Simulation summary

| Formula | Space group | Case | Functional | Result |
|---|---|---|---|---|
| ordered RbTe0.75Se0.25 | Pm | (001) biaxial strain, ε = -3% | DFT-HSE06 | computed min. direct gap 1.612 eV; orientationally averaged effective hole mass (harmonic average) 0.631 m0; energy relative to the unstrained structure 5.421 meV per atom; ⟨σ∥⟩ (tension positive) -0.772 GPa |
| Hg3S2Se | P6_3mc | (0001) biaxial strain, ε = +3% | DFT-HSE06 | computed min. direct gap 0.162 eV; energy relative to the unstrained structure 14.47 meV per atom; ⟨σ∥⟩ (tension positive) 2.696 GPa |